DFT results

Calculations on a 2D form of BiSbTe$_3$ (space group R3m, no. 160) (number of layers: 3) with PBE+D3(BJ) (remark: doubtful) yield a VBM depth below vacuum of 4.68 eV.